* Sr2MnAlO5 (space group Ima2): DFT (r2SCAN) crystal density 4.77 g/cc, E_compound − E_competing phases 7 meV/atom, E_coh per atom 5.68 eV/atom
* rhombohedral Zr3ON2S2 (space group R-3m, #166): r2SCAN+rVV10 crystal density 5.16 g/cc, E_compound − E_competing phases 43 meV/atom, E_coh per atom 6.86 eV/atom
* tetragonal BeSrGe2S6 (space group I4/mcm, #140): DFT (r2SCAN) crystal density 2.87 g/cc, E_compound − E_competing phases 309 meV/atom, E_coh per atom 3.80 eV/atom
* AgCuF6 (space group R-3): DFT (r2SCAN) crystal density 4.75 g/cc, E_compound − E_competing phases 1 meV/atom, E_coh per atom 2.92 eV/atom